First-principles data

hydroxylated m-ZrO2(-111) at a bridging OH coverage of 4.5 nm⁻², surface Zr atom (bonded to 5 O, and to O of the adsorbate; 1.2 Å below the adsorbate-free surface's top heavy atom) beside intact adsorbed CF3COOH, 0.75 nm⁻² coverage / r²SCAN+rVV10 (remark: at best metastable, as a reacted form is lower; a bond of the surface opens) / min. Zr-O bond distance: 2.04 Å / longest Zr–O bond: 2.31 Å / substrate–adsorbate bond distance d(Zr–O): 2.14 Å